At the HSE06 on r2SCAN geometries level, interstitial Cu diffusion in Nb4N3 (I4/mmm) (remark: not checked against measurements; a lower path may be missing; a hybrid on so coarse a k-mesh is unreliable in a metal) shows an activation energy for migration within the (001) plane of 3.73 eV.
At the transition-state theory on r2SCAN+rVV10 level, the reaction C4H10O3P* → C4H10O2P* + O* at a full inhibitor layer of butylphosphonic acid (bound by BuPO3H2 → PC4H10O3* + ½ H2; 5.4 per nm²) on Cu(111) (clean surface) (1.48 nm² surface unit cell) (remark: this method missed its lab check on layers' densities and losses; faster ways of decomposing weren't searched; other bonds change too; the product can fall back, so it assumes a further step that takes 1 s; the products may lie far above their lowest places) shows a log10(r_net / s⁻¹) per site at 150 °C, competing reactions neglected of -24.3, a log10(r_net / s⁻¹) per site at 250 °C, competing reactions neglected of -19.6, a log10(r_net / s⁻¹) per site at 350 °C, competing reactions neglected of -16.5 and a log10(r_net / s⁻¹) per site at 450 °C, competing reactions neglected of -14.2.
According to B2GP-PLYP-D3(BJ)//ωB97X-D3(BJ), the gas-phase dissociative electron attachment e⁻ + ZnCl2(NHMe2) → ZnCl2⁻ + HNMe2 (remark: not checked against measurements) has a 0 K thermochemical limit for the reaction of 0.02 eV.
According to r2SCAN + spin-orbit coupling + Boltzmann transport with a constant mean free path, NiBi2 (C2/m) (r2SCAN structure, axes b < c < a) (remark: the same calculation in r2SCAN missed its lab check; the mean Hall coefficient's sign depends on the scattering that is assumed) has a Hall carrier concentration nH at 295 K (from the magnitude of the mean RH) of 1.60 ×10²² cm⁻³ and a Hall mobility at 295 K normalized to a 1 nm mean free path of 1.78 cm²/Vs.
According to r2SCAN+rVV10, the reaction O-H* + MoO2Br2 → O-MoO2Br* + HBr on methylated a-SiO2 representing SiOCH, with surface densities of 2.8 nm⁻² for Si-CH3 and 1.4 nm⁻² for OH (1.45 nm² surface unit cell) (remark: one patch of a glass that a learned potential made; the slab may have a lower form) has a length of the new Mo-O bond in the product of 1.86 Å.
According to DFT-r2SCAN, an O vacancy near the interface of Al2O3 on GaN(0001) (1.1 Å into the amorphous Al2O3 from interface 2, the N face, (000-1), of GaN against Al2O3, at a site bonded to 3 Al, Fermi level at the VBM of GaN, against O2 molecules) (remark: one site in one model; the defect moves or rebonds away from this site; not checked against measurements) has a formation energy, charge state 0 of 6.07 eV and a formation energy, charge state -1 of 9.16 eV.
At the ωB97X-D3(BJ) level, gas-phase ligand exchange between GeH4 and Zn(C2H5)2 to form GeH3CH2CH3 and ZnH(C2H5) shows a d(Ge–C) of the new bond in the first product of 1.95 Å, a first-product Mayer bond order for the newly created Ge–C bond of 1.02, a Hirshfeld charge q(Ge) in the first product of 0.27 e, a d(Zn–H) of the new bond in the second product of 1.54 Å, a Zn–H Mayer bond order in the second product (new bond) of 0.94 and a charge on the zinc centre in the second product by Hirshfeld partitioning of 0.41 e.
At the one-shot HSE06 on r2SCAN+rVV10 orbitals and geometries level, a free-standing (111) film of 5 cation layers cut from polar orthorhombic (Pca21) HfO2 (polar axis c, at +1.5% biaxial strain, with 1 × (OH⁻ added on the positive face and H⁺ added on the negative face) per 46 Å² cell) (remark: not checked against measurements) shows a specific surface energy (mean of both faces, relative to the equally strained crystal and free H2O at 0 K) of 1.1 J m-2, an energy relative to the bulk monoclinic (P21/c) phase without strain and free H2O at 0 K of 393.8 meV per cation, an energy of the bulk counterpart under the same strain above the strain-free bulk P21/c phase of 86.6 meV per cation and a H2O adsorption energy per pair of charges placed on the faces, relative to the clean slab (negative if exothermic) of -1.939 eV.
At the DFT-r2SCAN level, ScPdSi (Pnma) (structure optimized with r2SCAN, axes chosen so that c > a > b) shows a product of bulk resistivity and electron mean free path for current along a, with constant mean free path of 31.3 ×10⁻¹⁶ Ω m², a ρ₀λ product along b (constant mean free path approximation) of 9.91 ×10⁻¹⁶ Ω m², a ρ₀λ product along c (constant mean free path approximation) of 31.1 ×10⁻¹⁶ Ω m² and a product of bulk resistivity and electron mean free path ρ0λ (constant λ, conductivity averaged over directions) of 18.2 ×10⁻¹⁶ Ω m².
According to rev-vdW-DF2, Hf-doped Ru(10-10) (one substitutional dopant, site 0.7 Å below the surface) (remark: this method missed its lab check on pure metals) has a Hf-for-Ru substitution energy vs. solid hafnium and ruthenium of -1.59 eV and a segregation energy ΔE_seg referenced to a like site 4.6 Å beneath the surface (negative values favour this site) of -0.87 eV.
According to r2SCAN+rVV10, the reaction SiCl3CH3(g) → SiCl2CH3* + Cl* (dissociative adsorption; SiCl2CH3 goes to the C atom and Cl to the Si atom) at an atom of a step's edge and the lower terrace's nearest (bare Si and bare C) on otherwise H-terminated 4H-SiC(000-1) with bilayer steps (surface cell area 2.62 nm²) has a ΔZPE‡ (transition state minus adsorbed state) of 0.02 eV, a ZPE correction to the apparent activation barrier, measured from the separated reactants of 0.04 eV, a ZPE contribution to the adsorption energy of the precursor state before reaction of 0.02 eV and a ZPE correction to the reaction energy, separated reactants → product of 0.07 eV.
At the r2SCAN+rVV10//rev-vdW-DF2 level, AlH(N(CH3)3)* → AlH* + N(CH3)3* on the Pt(111) surface (remark: this method puts whole depositions too far uphill; a pose with a barely broken bond is lower) shows a reaction energy E_rxn, non-interacting separate adsorbates of -0.27 eV.
According to rev-vdW-DF2, SiIN(CH3)2 adsorbed on Si-terminated ZrSi2(021) (axes c < a < b) has a shortest Si-Si bond length at the adsorbate/surface interface of 2.39 Å, a d_min(Si–Zr), adsorbate Si to surface Zr of 3.30 Å, a r(C–N) within the adsorbate of 1.46 Å, a r(N–Si) within the adsorbate of 1.72 Å and a r(Si–I) within the adsorbate of 2.60 Å.
According to r2SCAN ΔSCF on HSE06 geometries, the mean line of the regular Hf atoms inside the amorphous HfO2 in a stack of HfO2/SiO2 gate stack on Si(110) (remark: one small model of the interface) has a difference of the Hf 4f binding energy from that of gaseous HfF4 (the solid's counted from the valence band maximum of Si, and the gas's from the vacuum level) of -8.50 eV.
At the r2SCAN on r2SCAN+rVV10 geometries level, a Si atom (in C4H13NSi2; bonded to N and 3 C) of reacted SiMe3(NHSiMe3) (split into C4H13NSi2 (on Rh) and 2 × CH3 (on Rh)) on bare Rh(111) slab (at a coverage of 1.01/nm²) (remark: other products may be lower) shows an atoms-in-molecules (AIM) charge on Si in the ground state of 2.85 e.
At the scalar-relativistic r2SCAN level, an isolated pair of neutral O and Au atoms (lowest electronic state found, positive if the Au end is positive) shows a μ(R = 1.8 Å) of 2.93 D.
At the rev-vdW-DF2 level, cleavage of hydrogen from surface-bound Si3H8, with SiH3SiH2SiH2 and H both staying adsorbed, on Mo3Si(110) terminated by silicon (remark: it probably has a faster way to split) shows a length of the breaking Si-H bond in the transition state of 2.36 Å, a ν‡ (magnitude of the imaginary frequency, fixed slab) of 440 cm⁻¹, a transition-state net Bader charge of the adsorbate of -0.58 e and a ΔE_ZPE‡ for the forward reaction of -0.06 eV.
According to a collision-limit estimate on CCSD(T)//PBE0-D3(BJ), the gas-phase reaction TaCl4(iPr-amd) → TaCl4 + iPr-amd (iPr-amd: N,N'-diisopropylacetamidinato) (remark: not checked against measurements) has a log10(k∞,max/s⁻¹) at 200 °C of -23.1, a log10(k∞,max/s⁻¹) at 300 °C of -15.4 and a log10(k∞,max/s⁻¹) at 400 °C of -9.9.
According to DFT-r2SCAN, 4H-SiC (P63mc) with Sn on 2.08% of the Si sites (1.0×10²¹ cm⁻³) (periodic array of neutral dopants, site beside 4 C (hexagonal), at the undoped r2SCAN lattice, site symmetry 3m) (remark: not checked against measurements; another form is close in energy, and other methods may prefer it) has a mean nearest-neighbour distance of tin of 2.090 Å, a shortest Sn nearest-neighbor distance of 2.088 Å, a longest bond distance from Sn to its first coordination shell of 2.094 Å, a displacement Δr of Sn relative to the host lattice site of 0.00 Å, a ⟨dNN⟩ of the replaced atom in the pure host of 1.888 Å and a mean Δa/a0 (free cell) of 0.328 %.
According to CCSD(T)//ωB97X-D3(BJ), gas-phase NH2⁺ formation via e⁻ + RuCl2(NH2) → RuCl2 + NH2⁺ + 2e⁻ (remark: not checked against measurements; a large triples correction) has a 0 K thermochemical limit for the reaction of 13.32 eV.
According to transition-state theory on HSE06-D3(BJ)//r2SCAN+rVV10, the reaction [CHO2]* + MoCl5 → Cl* + [CHO2]MoCl4* at a full inhibitor layer of HCOOH (bound by HCOOH + OH* → CHO2* + H2O; 4.5 per nm²) on amorphous Al2O3 surface with an OH density of 7.2 nm⁻² (A = 1.11 nm², P = 10 Pa) (remark: not checked against measurements; an unconfirmed saddle; one patch of a glass that a learned potential made; the slab has a lower form; with estimated vibrations) has a log10 k_fwd (k_fwd in s⁻¹, adsorbed reactant) at 400 °C of 3.1.
At the ωB97M-V//ωB97X-D3(BJ) level, gaseous C2H5Br (name: bromoethane) shows a Br(4p) character of the hole left by vertical ionisation of 92 %, a H(1s) character of the hole left by vertical ionisation of 5 % and an RMS radius of the vertically ionized orbital of 1.4 Å.
At the r2SCAN+rVV10//rev-vdW-DF2 level, the reaction SiH3CH3* → CH3* + SiH3* on Si-terminated tetragonal MoSi2(112) (remark: not checked against measurements) shows a reaction energy E_rxn, non-interacting separate adsorbates of -1.25 eV.
According to ωB97M-V without VV10//ωB97X-D3(BJ), gaseous IrI4 (name: iridium tetraiodide) (remark: not checked against measurements) has an electronic contribution to the mean static polarizability of 29.7 Å^3.